First-principles data

formula  space group  system  measured  theory  remark  result
Pt$_{4}$VS$_{3}$Se$_{7}$  #8  atomically thin sheet, layer count 1  -  HSE06+D3(BJ)  doubtful: this k-mesh is coarse for a metal  electron affinity 4.7 eV
Pd$_{2}$Ta  #71  Pb$_{Ta}$ center, 1/9 substitution  -  mBEEF  doubtful: it includes the strain energy of another functional's geometry  substitution energy 1.6 eV
TcSrO$_{3}$  #12  -  -  hybrid DFT (HSE06)  -  shortest distance between two atoms 1.811 Å
InY$_{2}$La(100) surface  #119  film thickness 7.1 Å  -  hybrid DFT (HSE06)  -  theoretical band gap 0.0 eV
SnMn$_{4}$O$_{8}$  #12  neutral V$_{Mn}$ center (4-fold site), 26-atom supercell, referenced to the pure elements  -  hybrid DFT (HSE06)  not the ground state; doubtful: it includes the strain energy of another functional's geometry  formation energy 8.2 eV
Ni$_{6}$Au$_{5}$PdCo$_{2}$  #5  -  -  PET-OMat-S (machine-learned potential)  -  formation energy 0.1 eV per atom
Pd7In3  C2/m  (110) surface, 7.8 Å film  -  MGGAC  -  work function 4.5 eV
In$_{4}$Mo$_{2}$Sc  #139  -  -  hybrid DFT (HSE06)  -  volume 20 Å³ per atom
BaRh2Sb  R-3m  (11-20) surface, 4.5 Å film  -  DFT (r2SCAN)  -  density of states within about 0.2 eV of the Fermi level 0.873 states/eV per atom
LaZnSi  I-4m2  -  -  DFT (PBEsol)  -  bulk modulus 83 GPa
Sn$_{4}$AuIr(101) surface  #123  film thickness 7.5 Å  -  r2SCAN+SOC  -  density of states within about 0.2 eV of the Fermi level 0.408 states/eV per atom
Zn$_{7}$Pd  #225  Mg$_{Zn}$ center (next to 12 Zn), 1/28 substitution  -  r2SCAN+SOC  doubtful: it includes the strain energy of another functional's geometry  substitution energy 0.0 eV
Ag$_{2}$ZrHf(110) surface  #99  film thickness 7.3 Å  -  DFT (r2SCAN)  -  surface energy 1.7 J/m²
chalcopyrite AlAgS$_{2}$  #122  Ta$_{Ag}$ center, 1/10 substitution  -  DFT (r2SCAN)  -  substitution energy 3.4 eV
TaRuCo2  I4/mmm  -  -  DFT (PBEsol)  -  bulk modulus 281 GPa
PtSn$_{2}$S$_{2}$Se$_{4}$  #156  neutral V$_{Se}$ center (site 4 of 4), calculated in a cell of 36 atoms  -  DFT (r2SCAN)  -  theoretical widest gap near the Fermi level 0.244 eV; theoretical gap between filled and empty levels 0.244 eV
RhRuCaC$_{2}$  #119  Mn$_{Ru}$ center, 1/5 substitution  -  DFT (r2SCAN)  -  substitution energy -0.1 eV
In$_{6}$P$_{5}$As  #5  -  -  hybrid DFT (HSE06)  -  lattice constant a 13.27 Å; lattice constant b 5.932 Å; lattice constant c 8.397 Å; density 4.865 g/cm³; mean distance to the nearest neighbour 2.561 Å; β of the conventional cell 108.4 °
MoCoCaSrO$_{6}$  #82  -  -  DFT (r2SCAN)  -  density 5.303 g/cm³; mean distance to the nearest neighbour 2.048 Å; lattice constant a 5.413 Å; lattice constant c 8.091 Å; mean distance from Sr to its 12 nearest neighbours 2.775 Å; mean distance from Ca to its 12 nearest neighbours 2.767 Å
NbO$_{2}$  #62  -  -  hybrid DFT (HSE06)  -  density of states within about 0.4 eV of the Fermi level 0.220 states/eV per atom
CoRuY$_{2}$  -  (110) surface slab, around 7 angstroms thick, outermost cobalt swapped out for platinum  -  DFT-LDA  -  density of states within about 0.2 eV of the Fermi level 0.831 states/eV per atom; largest spin moment on one atom 0.004 μB
CuMn$_{3}$O$_{4}$  #69  -  -  DFT (r2SCAN)  -  density of states within about 0.4 eV of the Fermi level 0.319 states/eV per atom; spin polarisation near the Fermi level -0.39 %; largest spin moment on one atom 3.246 μB
VTiSrO$_{5}$  #15  neutral v$_{V}$ center, 32-atom supercell, referenced to the pure elements  -  hybrid DFT (HSE06)  doubtful: it includes the strain energy of another functional's geometry  formation energy 6.9 eV
RhFe$_{2}$Ti(110) surface  #216  film thickness 4.2 Å  -  PBEsol+SOC  doubtful  magnetic moment 1.1 μB per atom
AuRh$_{2}$La$_{2}$(100) surface  #127  film thickness 3.7 Å  -  DFT (r2SCAN)  -  density of states within about 0.2 eV of the Fermi level 0.651 states/eV per atom
Zn$_{3}$SiGe$_{2}$P$_{6}$  #5  -  -  hybrid DFT (HSE06)  -  transverse speed of sound in a polycrystal 3.752 km/s; elastic Debye temperature 458.4 K
ZrSSe  Pmn21  -  ZrSSe (P-3m1): band gap = 1.46 eV (single crystal, n-type, approximate)  r2SCAN+D3(BJ)-ATM  -  theoretical widest gap near the Fermi level 1.027 eV; theoretical gap between filled and empty levels 1.027 eV
Ti$_{3}$Hf$_{5}$C$_{8}$  #1  neutral V$_{Ti}$ center (site 1 of 3), calculated in a cell of 48 atoms  -  hybrid DFT (HSE06)  -  density of states within about 0.4 eV of the Fermi level 0.178 states/eV per atom
InTi$_{2}$N MAX phase  -  B$_{N}$ center, 1/8 substitution  -  PET-OMat-S (machine-learned potential)  -  substitution energy 2.4 eV
InCu$_{2}$  #227  Cd$_{In}$ center, 1/8 substitution  -  r2SCAN+SOC  doubtful  density of states within about 0.4 eV of the Fermi level 0.322 states/eV per atom
Cu$_{5}$Rh$_{2}$(001) surface  #15  film thickness 10.0 Å  -  DFT (r2SCAN)  -  mean distance to the nearest neighbour 2.505 Å; distance between the film's outermost nuclei 9.306 Å; shortest distance between two atoms 2.455 Å
Cs$_{2}$PoI$_{6}$(111) surface  #225  film thickness 13.5 Å  -  DFT (PBEsol)  -  electron affinity 4.2 eV